Calculated properties

Q: What does DFT-PBE give for monoclinic GeC3Si4O16 (C2, monoclinic)?
A: The energy relative to the composition-weighted average of GeSiO4 and CSiO4 in their C2221 forms is 14.39 meV/atom.

Task: estimate the DFT-r2SCAN result for monoclinic Ge3CSi4O16 (C2, monoclinic).
Answer: energy relative to the composition-weighted average of GeSiO4 and CSiO4 in their C2221 forms 5.457 meV/atom